First-principles data

formula & space group & case & theory & remark & E$_{surf}$ with the bulk solid and H$_{2}$ molecules as reference states [J m-2] \\
\hline
SnGeSi4 & Imm2 & (010) surface, 6.0 Å film, hydrogen-capped & PET-OMAD-S (machine-learned potential) & - & 0.195 \\
(001) ST12 germanium surface & - & 8.8 Å film, hydrogen-capped & DFT-LDA & doubtful: it includes the strain energy of another functional's geometry & 0.214 \\
(11$\bar{2}$0) SiGe surface & R$\bar{3}$m, #166 & 7.9 Å film, hydrogen-capped & GGA-PBE & - & 0.236 \\
(001) diamond cubic silicon surface & - & 6.8 Å film, hydrogen-capped & r²SCAN+rVV10 & doubtful: it includes the strain energy of another functional's geometry & 0.608 \\